compound  space group  case  theory  remark  result
Na6CrS4  P63mc  spins alternating (0001) planes  PBEsol  -  magnetic moment 0.00 μ_B/atom
PtHfO4  C2/m, #12  -  r²SCAN+D3(BJ)  -  heat of formation -2.05 eV atom⁻¹
In3NaSb2Te2  P-4m2, #115  -  PET-MAD-S 1.6 (machine-learned potential)  -  stiffness matrix element C44 1.68 GPa; VRH Poisson's ratio 0.409; polycrystalline longitudinal elastic wave velocity v_l 2.835 km/s; polycrystalline transverse sound velocity 1.113 km/s; θ_D from elastic constants 113.0 K
Cr3HfC2N2  R-3m, #166  -  PBEsol  not the ground state  stiffness matrix element C33 371.0 GPa; stiffness matrix element C44 79.23 GPa; VRH Poisson's ratio 0.287; polycrystalline longitudinal elastic wave velocity v_l 6.291 km/s; polycrystalline transverse sound velocity 3.439 km/s; θ_D from elastic constants 541.7 K